Within optB88-vdW//rev-vdW-DF2, the CCH2CH2CHCHCHCH2CH ring adsorbed on Ir(100) (remark: the same calculation in rev-vdW-DF2 missed its lab check) is found to have a formation energy with CH4(g) and H2(g) as reference states of 5.87 eV. Within RPBE//rev-vdW-DF2, Ti(CH3)Cp2 adsorbed on Si-terminated TiSi(210) (axes b < c < a) (remark: the same calculation in rev-vdW-DF2 missed its lab check) is found to have a formation energy relative to Ti(s), CH4(g) and H2(g) of 12.68 eV. interstitial hydrogen near the interfaces of SiO2 with the two polar faces of 4H-SiC (model 3) (4.7 Å into the 4H-SiC from interface 2, the C face, (000-1), of 4H-SiC against SiO2, bonded to 1 C at charge +1, bonded to 3 Si at charge -1, Fermi level at the VBM of 4H-SiC, against H2 molecules) was studied in HISS (remark: one site in one model; not checked against measurements), where its defect formation energy E_f for q = +1 equals 0.41 eV, its defect formation energy E_f for q = 0 equals 3.17 eV and its defect formation energy E_f for q = -1 equals 4.76 eV. CH2C(O)CHCC adsorbed on Al-terminated NiAl(100) was studied in rev-vdW-DF2 (remark: this method missed its lab check), where its formation energy w.r.t. CH4(g) + H2O(g) + H2(g) equals 4.13 eV. SiH2Cl/Si-terminated NbSi2(10-12) with an Cl precoverage of 9.1 nm⁻² (1.53 nm² cell) was studied in r²SCAN+rVV10//rev-vdW-DF2 (remark: the same calculation in rev-vdW-DF2 missed its lab check on clean surfaces; the surface itself rearranges; the layer rearranges into a higher form than its reference, and a lower one may exist; an adsorbed state may be short-lived; the layer has a lower arrangement that the search missed; the search may have missed a lower arrangement of the layer; may include a further rebuilding of the surface), where its formation energy w.r.t. SiH4(g) + HCl(g) + H2(g) equals -0.76 eV and its change in E_ads with respect to the pristine surface (positive = less strongly bound) equals 1.09 eV. atomic H on Br-precovered Mo(321) (7.2 Br/nm²) (1.11 nm² cell) was studied in optB88-vdW//rev-vdW-DF2 (remark: the same calculation in rev-vdW-DF2 missed its lab check on clean surfaces), where its formation energy referenced to gas-phase H2 equals -0.71 eV and its change in E_ads with respect to the pristine surface (positive = less strongly bound) equals 0.04 eV. Within optB88-vdW//rev-vdW-DF2, CH2CH2OH_ad on the rhodium (111) facet already bearing Cp ligands at a surface density of 1.9 nm⁻² (1.57 nm² cell) (remark: the same calculation in rev-vdW-DF2 missed its lab check on clean surfaces) is found to have a formation energy w.r.t. CH4(g) + H2O(g) + H2(g) of 1.45 eV. Within r²SCAN, a vacancy on the Ga site near the interface of SiO2 and GaN (1-100) (6.3 Å into the GaN from interface 1, at a site bonded to 4 N, Fermi level at the VBM of GaN, against α-Ga) (remark: one site in one model; a broken-symmetry spin state; not checked against measurements) is found to have a defect formation energy E_f for q = +1 of 7.33 eV.